Simulation summary

formula	symmetry	method	density of states N(E) averaged over approximately EF ± 0.4 eV [states/eV per atom]
tetragonal Cd3Pb3S2Te4	P4mm, no. 99	PBEsol	0.235
trigonal Ga3B2SbN3As3	P31m, no. 157	r2SCAN	0.203